When the yttrium molybdenum oxide Y6MoO12 [R-3] (absolute temperature 300 K) is calculated with r²SCAN, the median MFP of heat-carrying phonons is 32 nm, the κ-weighted median phonon speed is 3.4 km/s and the median lifetime of heat-carrying phonons is 7.5 ps. We ran r²SCAN+U on the lanthanum molybdenum oxide La5Mo2O12 [P1] (absolute temperature 300 K) and found that its median MFP of heat-carrying phonons is 45 nm, its κ-weighted median phonon speed is 2.8 km/s and its median lifetime of heat-carrying phonons is 13 ps.